DFT results

r2SCAN ΔSCF on r2SCAN+rVV10 geometries run on Si(100)-2×1 surface saturated with H–Si–Si–OH dimers, all oriented the same way within a row, surface Si atom (bonded to O and 2 Si, and to O of the adsorbate; 1.5 Å below the adsorbate-free surface's top heavy atom) beside reacted CO2 (inserted into a surface Si-Si bond), at a coverage of 0.85/nm² (remark: other products may be lower) finished: core-level Si 2p3/2 binding energy (from the vacuum level of the adsorbate-free surface, calibrated to one measured line) = 105.37 eV, core-level Si 2p3/2 binding-energy shift (relative to the substrate's own line) = 1.80 eV, initial-state part of the Si 2p3/2 shift (relative to the substrate's own line) = 1.06 eV, final-state (screening) part of the Si 2p3/2 shift (relative to the substrate's own line) = 0.74 eV
binary-encounter-Bethe (BEB) theory on Hartree-Fock orbitals with an ωB97M-V threshold run on gaseous Ti(MeCp)F3, name: trifluoro(methylcyclopentadienyl)titanium (remark: not checked against measurements; Hartree-Fock's electronic state may differ from DFT's) finished: total electron-impact ionization cross section at 70 eV = 16.7 Å², total electron-impact ionization cross section at 100 eV = 17.1 Å², total electron-impact ionization cross section at 200 eV = 14.6 Å², total electron-impact ionization cross section at 500 eV = 9.11 Å², total electron-impact ionization cross section at 1000 eV = 5.67 Å²